Simulation summary

[DFT-LDA] zirconium(IV) bromide [P2/c, no. 13], -1.5% (001) biaxial strain: computed band-gap energy = 2.4 eV